Calculations on the gas-phase reaction InCl2(OAc) → InCl2 + OAc with PBE0-D3(BJ) yield a In-O distance to the leaving ligand in the reactant of 2.170 Å, a total Wiberg-Mayer bond order to the leaving ligand of 0.76, a Bader charge on the leaving ligand in the reactant of -0.63 e and an electronic dissociation energy to unrelaxed fragments of 395 kJ/mol.
Calculations on the gas-phase reaction InH3(OH2) → InH3 + H2O with PBE0-D3(BJ) yield a In-O distance to the leaving ligand in the reactant of 2.441 Å, a total Wiberg-Mayer bond order to the leaving ligand of 0.23, a relaxed force constant of the bond that breaks of 41 N/m, a Bader charge on the leaving ligand in the reactant of 0.04 e and an electronic dissociation energy to unrelaxed fragments of 53 kJ/mol.